compound; symmetry; method; result
rhombohedral lithium lanthanum ruthenium oxide (LiLa2RuO6); R-3; r2SCAN+rVV10; energy relative to competing phases 6 meV per atom
trigonal barium lanthanum thorium oxide (BaLa2ThO6); P-3m1; DFT-r2SCAN; net magnetization 0.00 μB per atom
cubic potassium vanadium molybdenum fluoride (KVMoF6); F-43m; DFT-HSE06; "calculated minimum vertical gap between the valence and conduction bands 3.72 eV; density 3.56 g/cm3"
Th3Pt3Sb4; R3m; r2SCAN+rVV10; volume 28.7 Å3/atom